First-principles data

rev-vdW-DF2 run on Ge4BiSb3S4Te6 (Cm, monoclinic) finished: hole effective mass m_h* harmonically averaged over directions = 0.455 m0, Ge2Bi2S2Te3–Ge2Sb2S2Te3 mixing energy (R3m endmembers as reference) = 3.131 meV atom⁻¹
mBEEF run on NiAlS2 (I-42d), (110) surface, 3.7 Å film finished: largest local spin magnetic moment μ_spin = 0.874 Bohr magnetons
r2SCAN run on Li2TlAsI6, (11-20)-oriented slab, about 11 Å thick (on the ordered crystal's own axes), with Br for the outermost I (remark: doubtful: a label or description may not fit the structure that was computed) finished: electron affinity χ = 4.39 eV
PBEsol run on Hf2TiRh2NiAl3 (Amm2), neutral Al-on-Rh antisite, 27-atom cell, from the pure elements finished: energy of formation = 1.27 eV
LAK run on KNa2Cu3P2 (R-3m, rhombohedral), neutral H(i), 32-atom cell, from the pure elements (remark: doubtful: it includes the strain energy of another functional's geometry) finished: energy of formation = 0.88 eV
PET-OMat-S (machine-learned potential) run on Cr2Ni5Rh (I4/mmm, tetragonal) finished: bulk modulus B = 195 GPa
r2SCAN run on SmBi2O4Br (P4/mmm) finished: DOS within ~0.4 eV of E_F = 0.341 states/eV per atom, spin polarisation in the vicinity of the Fermi level = 99.93 %, largest local spin magnetic moment μ_spin = 4.987 Bohr magnetons
SevenNet-l3i5 (machine-learned potential) run on Hf2WGa2 (P4/mbm, tetragonal) (remark: without LO-TO splitting) finished: ω_max(Γ) = 282 cm^-1
rVV10 run on TeO2 (C2/c, monoclinic), Fe(Te), 1 in 8 finished: substitutional energy = 0.54 eV
r²SCAN+SOC run on ordered Ba0.5Ca0.5AgZn (C2/m, monoclinic), Mg(Ca), 1 in 4 (remark: doubtful: it includes the strain energy of another functional's geometry) finished: substitutional energy = 0.41 eV
PBEsol run on (11-20) Y2AuCuSi2 surface (P-6m2, hexagonal), 6.3 Å film finished: DOS within ~0.2 eV of E_F = 0.776 states/eV per atom
PBEsol run on CaMg2Co9 (R-3m), neutral Mg vacancy, 36-atom cell finished: average outward displacement of the defect's nearest neighbors = -0.016 Å, maximum atomic displacement in the host lattice = 0.106 Å
HSE06 run on (001) ZrPtPd2 surface (Cmcm, orthorhombic), 6.9 Å film (remark: doubtful: it includes the strain energy of another functional's geometry) finished: surface energy σ = 1.62 J/m^2
PBEsol+DMFT run on MgMnBi2S4Cl2 (C2/m, monoclinic), neutral V(S) (4-fold site), 30-atom cell (remark: not the ground state) finished: highest long-lived on-site d-electron moment in the paramagnetic (PM) phase = 4.801 Bohr magnetons, largest instantaneous d-electron local moment = 4.822 Bohr magnetons
PBEsol run on K5AuCl4 (C2/m), (100) surface, 12.9 Å film finished: IP = 3.77 eV
HSEsol run on (010) Au3In2Sb surface (Cmcm, orthorhombic), 11.1 Å film finished: calculated band gap = 0.00 eV
HSE06 run on U3PdPt2In3 (P-6, hexagonal) (remark: doubtful: it includes the strain energy of another functional's geometry) finished: E_f = -0.88 eV atom⁻¹
r2SCAN run on (10-10) ordered Sn0.5Ge0.5 surface (P63mc, hexagonal), 3.7 Å film, hydrogen-capped finished: distance between the slab's top and bottom atomic planes, not counting H = 1.192 Å, closest contact distance among atoms other than hydrogen = 2.618 Å
MACE-MPA-0 (machine-learned potential) run on (100) Pb4SnSe2Te3 surface (I4mm, tetragonal), 8.9 Å film finished: surface energy σ = 0.17 J/m^2
MS-PBEl run on BiFeO3 (R-3c, rhombohedral) finished: E_f = -1.05 eV atom⁻¹
PET-MAD-S 1.6 (machine-learned potential) run on YRh2Bi2 (Pmmn, orthorhombic) finished: mean atomic volume = 22.5 Å³/atom
MACE-MPA-0 (machine-learned potential) run on Co2Cu3NiAl6 (Pm, monoclinic) finished: arithmetic mean of the Voigt and Reuss shear moduli = 60.20 GPa, Young's modulus (Voigt–Reuss–Hill average) = 159.9 GPa, max. Γ phonon freq. (computed cell) = 345.7 cm^-1, Co5NiAl6–Cu5NiAl6 mixing energy (P2/m endmembers as reference) = -16.57 meV atom⁻¹, Voigt-Reuss-Hill Poisson ratio ν_VRH = 0.328, longitudinal sound velocity v_l (polycrystalline) = 6.305 km/s
HSE06 run on RuPt6Pd (P4/mmm, tetragonal), Co(Pd), 1 in 4 (remark: doubtful) finished: net spin magnetization integrated over the cell = 7.434 Bohr magnetons
r2SCAN run on Hf4Co7Ge6 (Im-3m), Ni substituting for Ge, 1 in 12 finished: cell parameter a = 7.763 Å, mean distance between the dopant and its 5 nearest neighbours = 2.476 Å, relative change in volume per atom = -0.621 %
r²SCAN+SOC run on ordered Sn0.125Ge0.25Si0.625 (Amm2, orthorhombic), C(Sn), 1 in 4 (remark: doubtful: it includes the strain energy of another functional's geometry) finished: substitutional energy = 0.84 eV
r2SCAN run on (010) Mg2AgInS4 surface (Cm, monoclinic), 4.1 Å film finished: electron affinity χ = 3.67 eV
HSE06 run on Co2Cu5 (C2/m, monoclinic) (remark: doubtful: the cells may be in different spin or electronic states, so their differences needn't come from the stated change) finished: magnetic moment per atom = 0.54 μB per atom
HSE06+D3 run on ordered Sc2Se1.5Te0.75S0.75 (P2/m, monoclinic) finished: average nearest-neighbor distance around Te (CN = 3) = 2.846 Å, average nearest-neighbor distance around S (CN = 3) = 2.591 Å
PBEsol run on Co5Ni2Al7 (C2/m, monoclinic), neutral Co(Ni), 28-atom cell finished: DOS within ~0.4 eV of E_F = 0.559 states/eV per atom, spin polarisation in the vicinity of the Fermi level = 2.83 %, net spin magnetization integrated over the cell = 0.939 Bohr magnetons, largest local spin magnetic moment μ_spin = 0.117 Bohr magnetons
PET-OMAD-S (machine-learned potential) run on Cu7Al (Fm-3m, cubic), Pb(Al), 1 in 4 finished: substitutional energy = 2.03 eV
vdW-DF-cx run on TiAg4 (I4/m, tetragonal) (remark: doubtful: the average over energy may be far from the value at the Fermi level itself, and can even change the other way) finished: DOS within ~0.2 eV of E_F = 0.702 states/eV per atom
r²SCAN-L run on V3W (Fm-3m, cubic) finished: DOS within ~0.2 eV of E_F = 1.423 states/eV per atom, average Fermi velocity = 4.167 10⁵ m/s